## lead sulfide (PbS) (P21/m)
r2SCAN+rVV10 shifted to the HSE06 gap results
refractive index extrapolated to infinite wavelength: 3.00
optical permittivity ε_opt: 9.03
refractive index at 589 nm: 3.48
birefringence Δn at long wavelengths: 0.219
double refraction for 589 nm light: 0.338
threshold energy for direct absorption of 1 per micrometer: 1.53 eV
experimental value: PbS (Fm-3m): refractive index 4.19 (at 6000 nm), electronic permittivity 16.8 (single crystal, 298 K, infrared reflectivity oscillator fit)

## Cs4Bi2CuCl12 (C2/m)
r2SCAN+rVV10 shifted to the HSE06 gap results
refractive index extrapolated to infinite wavelength: 1.97
optical permittivity ε_opt: 3.86
refractive index at 589 nm: 2.27
birefringence Δn at long wavelengths: 0.181
double refraction for 589 nm light: 1.006
threshold energy for direct absorption of 1 per micrometer: 1.96 eV

## CsAu(SO4)2 (P21/c)
r2SCAN shifted to the HSE06 gap results
refractive index extrapolated to infinite wavelength: 1.78
optical permittivity ε_opt: 3.17
refractive index at 589 nm: 1.84
birefringence Δn at long wavelengths: 0.179
double refraction for 589 nm light: 0.223
νd: 15

## (H3O)C2O2Cl3·5H2O (P-1)
r2SCAN+rVV10 shifted to the HSE06 gap results
refractive index extrapolated to infinite wavelength: 1.56
optical permittivity ε_opt: 2.43
refractive index at 589 nm: 1.57
birefringence Δn at long wavelengths: 0.075
double refraction for 589 nm light: 0.080
νd: 60

## monoclinic Ba2CuSi2O7
r2SCAN shifted to the HSE06 gap results
refractive index extrapolated to infinite wavelength: 1.68
optical permittivity ε_opt: 2.84
refractive index at 589 nm: 1.71
birefringence Δn at long wavelengths: 0.027
double refraction for 589 nm light: 0.036
νd: 45

## orthorhombic BaI2 (Pnma)
r2SCAN+rVV10 shifted to the HSE06 gap results
refractive index extrapolated to infinite wavelength: 2.04
optical permittivity ε_opt: 4.18
refractive index at 589 nm: 2.11
birefringence Δn at long wavelengths: 0.012
double refraction for 589 nm light: 0.012
νd: 22

## PaPuVO6 (P-31c)
r2SCAN shifted to the HSE06 gap results
refractive index extrapolated to infinite wavelength: 2.71
optical permittivity ε_opt: 7.35
refractive index at 589 nm: 2.91
birefringence Δn at long wavelengths: 0.057
double refraction for 589 nm light: 0.888
threshold energy for direct absorption of 1 per micrometer: 1.43 eV

## LiAgAl2Te4 (I-4)
r2SCAN+rVV10 shifted to the HSE06 gap results
refractive index extrapolated to infinite wavelength: 2.57
optical permittivity ε_opt: 6.58
refractive index at 589 nm: 2.79
birefringence Δn at long wavelengths: 0.013
double refraction for 589 nm light: 0.007
νd: 8.4

## Cs3KSe4 (Immm)
r2SCAN+rVV10 shifted to the HSE06 gap results
refractive index extrapolated to infinite wavelength: 1.90
optical permittivity ε_opt: 3.61
refractive index at 589 nm: 2.00
birefringence Δn at long wavelengths: 0.263
double refraction for 589 nm light: 0.339
threshold energy for direct absorption of 1 per micrometer: 2.20 eV

## C12H9MnO3S (P21/m)
r2SCAN+rVV10 shifted to the HSE06 gap results
refractive index extrapolated to infinite wavelength: 1.92
optical permittivity ε_opt: 3.69
refractive index at 589 nm: 2.02
birefringence Δn at long wavelengths: 0.189
double refraction for 589 nm light: 0.283
threshold energy for direct absorption of 1 per micrometer: 2.97 eV

## K2Ni(H2P2O7)2·2H2O (P-1)
r2SCAN+U shifted to the HSE06 gap results
refractive index extrapolated to infinite wavelength: 1.53
optical permittivity ε_opt: 2.34
refractive index at 589 nm: 1.54
birefringence Δn at long wavelengths: 0.048
double refraction for 589 nm light: 0.049
νd: 82

## C5H8N6OS2 (P-1)
r2SCAN+rVV10 shifted to the HSE06 gap results
refractive index extrapolated to infinite wavelength: 1.84
optical permittivity ε_opt: 3.37
refractive index at 589 nm: 1.92
birefringence Δn at long wavelengths: 0.411
double refraction for 589 nm light: 0.539
νd: 10